{"compound": "bare a-Al2O3", "system": "S atom (bonded to H and C, and to Al of the surface) of intact adsorbed EtSH, adsorbed at an areal density of 0.90/nm²", "method": "HSE06 ΔSCF on r2SCAN+rVV10 geometries", "remark": "not checked against measurements; one small patch, and a learned potential made the glass; at best metastable, as a reacted form is lower", "S 2p3/2 binding energy minus that of S attached to H and C in gaseous CH3CH2SH [eV]": 1.23}
{"compound": "zinc-blende ZnS(110) with one H2S per top-layer Zn, one third dissociated to SH + H", "system": "S atom (in C2H6S; bonded to H and C, and to Zn of the surface; donating an H bond to S) of reacted EtSH (bonded to the surface, from which H2S came loose), adsorbed at an areal density of 0.82/nm²", "method": "HSE06 ΔSCF on r2SCAN+rVV10 geometries", "remark": "not checked against measurements; the surface is metastable, as it has a lower form; other products may be lower", "S 2p3/2 binding energy minus that of S attached to H and C in gaseous CH3CH2SH [eV]": -0.84}
{"compound": "clean (-111) face of ZrO2 in the monoclinic phase", "system": "S atom (bonded to 6 F) of intact adsorbed SF6, adsorbed at an areal density of 0.75/nm²", "method": "HSE06 ΔSCF on r2SCAN+rVV10 geometries", "remark": "not checked against measurements; less sure, as electrons probably drifted into a level that the hole pulls down; functionals disagree widely", "S 2p3/2 CLS relative to S coordinated to 6 F in an isolated SF6 molecule [eV]": -1.01}
{"compound": "bare Ta(110)", "system": "S atom (bonded to 4 Ta of the surface) of reacted H2S (split into S (on Ta) and 2 × H (on Ta)), coverage 0.81 per nm²", "method": "r2SCAN ΔSCF on r2SCAN+rVV10 geometries", "remark": "not checked against measurements; other products may be lower", "S 2p3/2 BE shift from S with 2 bonded H neighbors in H2S vapor (WF of the adsorbate-free surface added) [eV]": -3.86, "sulfur 2p3/2 chemical shift (initial-state part, relative to sulfur bonded to 2 H in H2S vapour, after adding the work function of the surface without adsorbates) [eV]": 0.44, "final-state (FS) term of the S 2p3/2 CLS (ref. S bound to 2 H in H2S gas, adsorbate-free surface WF added) [eV]": -4.30}
{"compound": "hydroxylated wurtzite ZnO(10-10) with 3.0 terminal OH, 3.0 bridging OH and 3.0 H2O per nm²", "system": "S atom (in C2H5S; bonded to C, and to Zn of the surface; accepting 2 H bonds from O) of reacted EtSH (split into C2H5S (on Zn) and H2O (with OH from the slab, with no bond to the surface)), adsorbed at an areal density of 0.75/nm²", "method": "PBEsol ΔSCF on r2SCAN+rVV10 geometries", "remark": "not checked against measurements; other products may be lower", "S 2p3/2 binding energy minus that of S attached to H and C in gaseous CH3CH2SH [eV]": -2.92}
{"compound": "clean C54-TiSi2(001) slab", "system": "S atom (bonded to 2 Si and Ti of the surface) of reacted SOCl2 (split into S (on Si and Ti), O (on Si and Ti) and 2 × Cl (on Ti)), adsorbed at an areal density of 0.64/nm²", "method": "PBEsol ΔSCF on r2SCAN+rVV10 geometries", "remark": "not checked against measurements; the thin slab distorts; the surface is metastable, as it has a lower form; other products may be lower", "S 2p3/2 CLS after adding the surface's pre-adsorption work function (ref. S bonded to O and 2 Cl in SOCl2 gas) [eV]": -8.09}